DFT results

At the r2SCAN level, interstitial oxygen at the (210)[001] Σ5 symmetric tilt grain boundary of L1₂ Al₃Sc (one solute atom per 1.12 nm²) (remark: not checked against measurements) shows a Rice-Wang ΔW_sep per solute, most favorable free-surface site on either side of the fracture (< 0 embrittling) of -0.79 eV, a ΔW_sep (solute at its lowest-energy fracture-surface site) of -0.11 J/m^2 and a free-surface segregation energy ΔE_seg^FS in Al₃Sc, relative to the solute on an interstitial bulk site, for the most stable site on either fracture surface (negative = segregation favored) of -1.51 eV.

At the PBEsol level, S at the Σ9 (111)/(-1-15)[1-10] asymmetric tilt grain boundary in fcc Cu (one solute atom per 1.00 nm²) (remark: only its sign in r2SCAN was checked against measurements) shows a ΔW_sep per solute atom (Rice-Wang), as-cleaved solute site, negative for embrittlement of -1.37 eV.

According to PBEsol, the Σ3 (112)[11̄0] symmetric tilt CSL boundary in CsCl-type RuAl with Al substituted by Ag (one solute atom per 0.87 nm²) (remark: not checked against measurements; a lower, rearranged form isn't counted) has a ΔW_sep per solute atom (Rice-Wang), as-cleaved solute site, negative for embrittlement of -0.77 eV.

According to PBEsol, As substituting for Si at the coincidence interface of Si-terminated CoSi2(111) with Ru(0001) (one solute atom per 0.86 nm², matched at 7:13 surface cells, rotated by 5.2°, Ru strained by 2% and 2%) (remark: the same calculation in r2SCAN missed its lab check; an idealized interface, with no sites tried inside the Ru; the conductor would break within itself first) has a ΔW_sep per solute atom (Rice-Wang), solute on the CoSi₂ fracture surface, negative for embrittlement of -1.14 eV.

According to PBEsol, O solute at the (202̄1)[12̄10] symmetrical tilt grain boundary in hcp Ru (one solute atom per 0.72 nm²) (remark: only its sign in r2SCAN was checked against measurements) has a Rice-Wang ΔW_sep per solute, most favorable free-surface site on either side of the fracture (< 0 embrittling) of -3.08 eV.

According to PBEsol, Ag impurity at the Sigma 11 (113) symmetric tilt boundary about [11̄0] in fcc Rh (one solute atom per 0.84 nm²) (remark: only its sign in r2SCAN was checked against measurements) has a ΔW_sep per solute atom (Rice-Wang), as-cleaved solute site, negative for embrittlement of -1.06 eV.

According to PBEsol, W substituting for Si at the (112)[1-10] symmetric tilt grain boundary in C11b MoSi2 (one solute atom per 0.82 nm²) (remark: not checked against measurements) has a ΔW_sep per solute atom (Rice-Wang), as-cleaved solute site, negative for embrittlement of 0.26 eV.

At the PBEsol level, Th at the coincidence boundary between Ir (111) and hexagonal wurtzite AlN (0001̄) terminated by N (one solute atom per 0.77 nm², matched at 4:3 surface cells, rotated by 30°, AlN strained by 1% and 1%) (remark: the same calculation in r2SCAN missed its lab check; an idealized interface, with no sites tried inside the AlN) shows a solute-induced change in the work of separation per solute atom in the Rice-Wang model, solute on the Ir side after fracture (negative = embrittling) of -2.40 eV.

According to RPBE, P at the Cu/TaN coincidence phase boundary, (111) plane of Cu against the Ta-terminated (0001) plane of WC-type TaN (one solute atom per 0.66 nm², matched at 4:3 surface cells, rotated by 30°, TaN strained by -0.6% and -0.6%) (remark: the same calculation in r2SCAN missed its lab check; an idealized interface, with no sites tried inside the TaN; the conductor would break within itself first) has a solute-induced change in the work of separation per solute atom in the Rice-Wang model, solute on the Cu side after fracture (negative = embrittling) of -0.03 eV.

At the RPBE level, the bcc Mo Σ13 (510)[001] symmetric tilt grain boundary containing Ti (one solute atom per 0.76 nm²) (remark: only its sign in r2SCAN was checked against measurements) shows a Rice-Wang ΔW_sep per solute, most favorable free-surface site on either side of the fracture (< 0 embrittling) of -0.06 eV.

According to RPBE, interstitial O at the Σ7 (321)[-111] symmetric tilt grain boundary in CsCl-type NiAl (one solute atom per 0.92 nm²) (remark: not checked against measurements) has a Rice-Wang ΔW_sep per solute, most favorable free-surface site on either side of the fracture (< 0 embrittling) of -1.47 eV.

At the PBEsol level, Ir (fcc) sigma-3 (111)[11̄0] symmetric tilt grain boundary containing P (one solute atom per 0.77 nm²) (remark: only its sign in r2SCAN was checked against measurements) shows a Rice-Wang ΔW_sep per solute, most favorable free-surface site on either side of the fracture (< 0 embrittling) of -3.11 eV.

According to r2SCAN, the Σ3 [11̄0](112) symmetric tilt grain boundary in IrAl of CsCl type, doped with H on an interstitial site (one solute atom per 0.88 nm²) (remark: not checked against measurements) has a ΔW_sep per solute atom (Rice-Wang), as-cleaved solute site, negative for embrittlement of -1.30 eV, a change in ideal work of separation per area, solute remaining where cleavage leaves it of -0.24 J/m^2 and an interstitial-solute surface segregation energy, bulk IrAl reference, as-cleaved solute position (negative for favorable segregation) of -2.35 eV.

According to r2SCAN, Sn at the coincidence interface of Cu(111) with cubic (3C) SiC(111) terminated by Si (one solute atom per 0.72 nm², matched at 13:9 surface cells, rotated by 13.9°, SiC strained by -1.4% and -1.4%) (remark: this method missed its lab check; an idealized interface, with no sites tried inside the SiC; the conductor would break within itself first; includes a transfer of charge that parted faces wouldn't have) has a ΔW_sep per solute atom (Rice-Wang), solute on the SiC fracture surface, negative for embrittlement of -1.68 eV and a W_sep(segregated) − W_sep(clean) per unit area, solute on the SiC fracture surface of -0.37 J/m^2.

According to PBEsol, O at the Σ3 (112)[1-10] symmetric tilt grain boundary in fcc Al (one solute atom per 0.78 nm²) (remark: only its sign in r2SCAN was checked against measurements) has a Rice-Wang ΔW_sep per solute, most favorable free-surface site on either side of the fracture (< 0 embrittling) of -0.60 eV.

At the RPBE level, P at the coincidence interface of Ir(111) with Ta-terminated WC-type TaN(0001) (one solute atom per 1.02 nm², matched at 16:13 surface cells, rotated by 13.9°, TaN strained by 2.7% and 2.7%) (remark: the same calculation in r2SCAN missed its lab check; an idealized interface, with no sites tried inside the TaN; the conductor would break within itself first) shows a solute-induced change in the work of separation per solute atom in the Rice-Wang model, solute on the Ir side after fracture (negative = embrittling) of -2.21 eV.

According to RPBE, interfacial Si in coherently matched Rh(111)/Ru(0001) (one solute atom per 0.75 nm², matched at 1:1 surface cells, rotated by 0°, Ru strained by -0.6% and -0.6%) (remark: the same calculation in r2SCAN missed its lab check; an idealized interface, with no sites tried inside the Ru; the conductor would break within itself first) has a solute-induced change in the work of separation per solute atom in the Rice-Wang model, solute on the Rh side after fracture (negative = embrittling) of -0.54 eV.

According to r2SCAN, Zr at the Cu(111)/TiN(111) coincidence interface with N-terminated TiN (one solute atom per 0.66 nm², matched at 4:3 surface cells, rotated by 30°, TiN strained by -2.4% and -2.4%) (remark: this method missed its lab check; an idealized interface, with no sites tried inside the TiN; the two sides sheared, so it depends on the coverage) has a solute-induced change in the work of separation per solute atom in the Rice-Wang model, solute on the Cu side after fracture (negative = embrittling) of 2.29 eV and a change in ideal work of separation per area, solute remaining on the Cu surface of 0.55 J/m^2.

According to RPBE, fluorine incorporated interstitially at the coincidence phase boundary between (110)-oriented tetragonal WSi₂ and Si-terminated, (111)-oriented cubic (3C) SiC (one solute atom per 0.71 nm², matched at 4:9 surface cells, rotated by 0.2°, SiC strained by -1.7% and -2.5%) (remark: the same calculation in r2SCAN missed its lab check; an idealized interface, with no sites tried inside the SiC; includes a transfer of charge that parted faces wouldn't have) has a ΔW_sep per solute atom (Rice-Wang), solute on the SiC fracture surface, negative for embrittlement of -3.98 eV.

According to PBEsol, Ni-site Mn at the (101) twin boundary in NiSi (MnP structure type) (one solute atom per 1.01 nm²) (remark: not checked against measurements; the fracture surfaces are metastable) has a Rice-Wang ΔW_sep per solute, most favorable free-surface site on either side of the fracture (< 0 embrittling) of -0.34 eV.

At the RPBE level, Cl-segregated Mo(001)/TiN(001) coincidence interface (one solute atom per 0.79 nm², matched at 8:9 surface cells, rotated by 45°, TiN strained by -0.7% and -0.7%) (remark: the same calculation in r2SCAN missed its lab check; an idealized interface, with no sites tried inside the TiN) shows a solute-induced change in the work of separation per solute atom in the Rice-Wang model, solute on the Mo side after fracture (negative = embrittling) of -3.54 eV.

According to PBEsol, P-for-Rh substitution at the Σ5 (310)[001] symmetric tilt grain boundary in RhAl of CsCl type (one solute atom per 0.84 nm²) (remark: not checked against measurements) has a Rice-Wang ΔW_sep per solute, most favorable free-surface site on either side of the fracture (< 0 embrittling) of -1.58 eV.

At the PBEsol level, Cu at the coincidence interface of Ru(0001) with Ta-terminated WC-type TaN(0001) (one solute atom per 1.01 nm², matched at 16:13 surface cells, rotated by 13.9°, TaN strained by 2.2% and 2.2%) (remark: the same calculation in r2SCAN missed its lab check; an idealized interface, with no sites tried inside the TaN; the conductor would break within itself first) shows a ΔW_sep per solute atom (Rice-Wang), solute on the TaN fracture surface, negative for embrittlement of -0.36 eV.